Simulation summary

Within HSE06, Ta replacing Hf neighboring an O monovacancy in ordered Hf0.5Zr0.5O2 [Pc] (polar orthorhombic phase, Hf and Zr in alternate (001) planes, charge -2, spin 1/2, on the O site with 1 Hf and 2 Zr at a mean 2.11 Å, about C1 symmetry, nucleus: Ta with 5 O at 2.04 to 2.38 Å and 1 Zr at 2.83 Å, part of the defect and with the most spin) (remark: transition-metal guests' couplings missed their lab check; much of the isotropic part may be the PAW potential's error; the PAW potential made test molecules' isotropic parts too large; the orbital term is left out, and may be large; the isotropic part lacks core polarization; in a test radical the isotropic part was over 25% off the all-electron value) is found to have a ¹⁸¹Ta hyperfine matrix eigenvalue with the smallest absolute value of -10.1 MHz, a ¹⁸¹Ta hyperfine matrix eigenvalue with the middle absolute value of -112 MHz and a tantalum-181 principal hyperfine parameter of greatest magnitude of -168 MHz.